Calculated properties

r2SCAN run on monoclinic SiAs₄O₁₂ (space group P2₁/c) finished: cell volume per atom = 10.0 Å³/atom
r2SCAN run on monoclinic TaRh₃Ge₃ (space group Pm) finished: cell volume per atom = 15.5 Å³/atom
r2SCAN run on hexagonal Li₂CaCrC₂H₂ (space group P6₃/mmc) finished: cell volume per atom = 11.3 Å³/atom
r2SCAN+U+rVV10 run on CuPdO2 (space group P42/mmc) finished: cell volume per atom = 11.6 Å³/atom
r2SCAN run on monoclinic Ti₂NbAl₂ (space group C2/m) finished: cell volume per atom = 16.6 Å³/atom
r2SCAN run on tetragonal NaLiCuOF₂ (space group I4/mmm) finished: cell volume per atom = 10.8 Å³/atom
r2SCAN run on cubic V₇Mn₈Ge (space group Pm3̄m) finished: cell volume per atom = 13.4 Å³/atom
r2SCAN run on Cs3BaI5 (space group Cm) finished: cell volume per atom = 53.3 Å³/atom
r2SCAN run on Mg6Ti8N7 (space group P-3m1) finished: cell volume per atom = 13.2 Å³/atom
r2SCAN+U run on CrRh3O6 (space group Pc) finished: cell volume per atom = 10.0 Å³/atom
r2SCAN+rVV10 run on orthorhombic RaNdAgTe₃ (space group Cmcm) finished: cell volume per atom = 34.3 Å³/atom
r2SCAN+rVV10 run on tetragonal HfMoO₅ (space group P4₁2₁2) finished: cell volume per atom = 16.0 Å³/atom